| compound | symmetry | system | functional | remark | result |
|---|---|---|---|---|---|
| Si–Si bond cleavage in the silicon cluster model SiHF2-SiH3 by HF2⁻ in the presence of NH4⁺ in aqueous solution | - | microsolvated by 3 additional H2O, c(preassociated etchant) = 1 mol/L, associative path | ωB97M-V/C-PCM//B3LYP-D4 | this method missed its lab check | Gibbs energy of the third intermediate relative to the separated reactants (with the bond broken and a new group on the center, 25 °C) 48.0 kJ/mol; Gibbs energy of the product complex relative to the separated reactants (25 °C) -139.8 kJ/mol |
| V_N+H near the h-BN/1L-WSe2 interface | - | 1.9 Å into the h-BN from interface 1 | HSE06+D3(BJ) | one site in one model; includes a wider rearrangement of the stack; its depth differs with its charge; not checked against measurements | binding energy (positive if bound) relative to interstitial H 3.3 Å into the h-BN (Fermi level at the VBM of monolayer WSe2) 0.48 eV; binding energy (positive if bound) relative to interstitial H 3.3 Å into the h-BN (Fermi level at mid-gap of monolayer WSe2) 2.23 eV; binding energy (positive if bound) relative to interstitial H 3.3 Å into the h-BN (Fermi level at the CBM of monolayer WSe2) 3.23 eV |
| anatase TiO2 | I41/amd | Ni on Ti's site, charge +2, spin 1, about C2 symmetry, nucleus: Ti with 6 O at 1.81 to 2.16 Å, 2.16 Å from the atom with the most spin, mean of 2 alike | hybrid DFT (HSE06) | not checked against measurements; a lower, rearranged state exists | quadrupole coupling eQVzz/h of ⁴⁷Ti 31.4 MHz; field-gradient asymmetry η 0.10 |
| cubic C | Fd-3m, #227 | pair made of substitutional Be and substitutional Al, most stable configuration of each charge state | DFT (r2SCAN) | - | transition level above valence band (0/-1) 0.91 eV; pressure coefficient of the transition level's height above the valence band (0/-1) 3 meV/GPa; pressure coefficient of the transition level's depth below the conduction band (0/-1) 2 meV/GPa |
| antipolar orthorhombic (Pbca) Hf0.5Zr0.5O2 with Ba on 3.12% of the cation sites and compensating vacancies on 1.56% of the O sites | - | clamped to the polar phase's (111) plane at -3% biaxial strain, in its own lowest orientation, one quasi-random Zr16Hf15BaO63 cell | r²SCAN+rVV10 | - | effective coordination number of O 3.3; mean bond length of O 2.118 Å |
| MgZnO2 in space group Pmc2₁ doped to 2.6×10²¹ cm⁻³ with W on the Mg sublattice (12.5% of sites) | - | atomically ordered alloy, neutral dopants on a regular lattice, r2SCAN cell of the dopant-free crystal, SOC off | DFT (r2SCAN) | not checked against measurements; the host is distorted throughout the cell; one dopant per cell can't show mixed charge states | number of free carriers per dopant in the host's bands 0.00 |
| amorphous phase of In-Ga-Zn-O with 10:1:1 cation stoichiometry | - | O atom (bonded to 3 In and 1 Zn at 2.00 to 2.28 Å), quenched, defect-free, sample ID 7 | r²SCAN with semicore states | such values missed their lab check; a learned potential made the glass | quadrupole coupling C_Q of ¹⁷O 2.39 MHz |
| interstitial H in amorphous In-Si oxide (In:Si = 5:1) | - | charge -1, as a hydroxyl whose O is bonded to In at 2.09 Å, In at 2.15 Å, with the next O 2.88 Å from H | DFT (r2SCAN) | a learned potential made the glass; this method's wavenumbers just missed their lab check | harmonic O-H stretch wavenumber 3237 cm-1; O-H bond length 0.985 Å; Bader charge of H 0.50 e |
| O vacancy near the interface of SiO2 on Si0.75Ge0.25(001) at the in-plane lattice constant of Si | - | 5.7 Å into the amorphous SiO2 from interface 1, total charge 0, reaction: Si-Si + HCl → Si-Cl + H-Si | RPBE | one path at one site in one model; an end point may not be fully relaxed; may include a change elsewhere in the stack; the reactants have a lower arrangement; not checked against measurements | energy of the initial state relative to the neutral site alone and HCl in the gas 0.76 eV |
| gaseous Ti(OiPr)3 | - | name: triisopropoxotitanium | G0W0@ωB97X-D3(BJ)//ωB97X-D3(BJ) | not checked against measurements | binding energy of occupied level 7 (counted from the highest, with levels of like energy grouped) 12.9 eV; binding energy of occupied level 8 (counted from the highest, with levels of like energy grouped) 13.3 eV; binding energy of occupied level 9 (counted from the highest, with levels of like energy grouped) 13.7 eV; binding energy of occupied level 10 (counted from the highest, with levels of like energy grouped) 13.7 eV; binding energy of occupied level 11 (counted from the highest, with levels of like energy grouped) 14.7 eV; binding energy of occupied level 12 (counted from the highest, with levels of like energy grouped) 15.3 eV |
| exchange reaction SiHCl3(g) + In(CH3)3(g) → SiCl3CH3(g) + InH(CH3)2(g) | - | - | PW6B95-D3(BJ)//ωB97X-D3(BJ) | not checked against measurements | activation enthalpy at 298 K (from separated reactants, singlet path) 82.4 kJ/mol |
| H/RuAl(110) (Al–Ru-terminated surface) | - | weakest-bound H at 10.5 atoms/nm² (8/cell), most stable site, others still adsorbed | rev-vdW-DF2 | - | largest displacement of a host atom (in the cell, from all its H atoms together) 0.11 Å; strain energy of the host lattice (in the cell, from all its H atoms together) 0.24 eV |
| Mg at the Σ13 (510) symmetric tilt grain boundary about [001] in fcc Al | - | substitutional for Al in the GB plane, 1.22 nm² per solute | DFT (r2SCAN) | this method missed its lab check | segregation energy from a substitutional site in bulk Al (negative if bound) -0.35 eV |
| GaAs | - | pair made of a Ga antisite on the As site and a B atom occupying a Ga lattice site, charge +1, spin 1/2, about Cs symmetry, nucleus: B with 1 Ga at 2.09 Å and 3 As at 2.14 to 2.16 Å, part of the defect, 2.09 Å from the atom with the most spin | hybrid DFT (HSE06) | probably depends on the cell's size | quadrupole coupling eQVzz/h of ¹¹B -0.98 MHz; field-gradient asymmetry η 0.14; net spin on the atom (in its Voronoi cell) -0.007 electrons; net s spin on the atom (in its PAW sphere) -0.003 electrons; net p spin on the atom (in its PAW sphere) -0.007 electrons |
| gaseous Mo(CO)5(py) | - | name: pentacarbonyl(pyridine)molybdenum | r²SCAN-D4//ωB97X-D3(BJ) | not checked against measurements | vertical ionization energy 7.61 eV; adiabatic ionization energy 7.43 eV; vertical electron affinity 0.74 eV; adiabatic electron affinity 0.97 eV; anion vertical detachment energy 1.01 eV |
| interstitial C near the SiO2/4H-SiC interfaces on both polar faces | - | 4.5 Å inside the a-SiO2 layer, measured from interface 2 with the C-face (000-1) of 4H-SiC, charge +2: bonded to 1 O + 1 Si, charge -2: bonded to 1 O + 2 Si | DFT (r2SCAN) | one site in one model; one charge is only metastable; includes a wider rearrangement of the stack; its rebonding leaves an atom further out short of a bond; involves a charge that breaks a bond of the interface's own; not converged with the cell's size; the same calculation in HSE06 missed its lab check | transition level above valence band of 4H-SiC (-1/-2) 3.32 eV |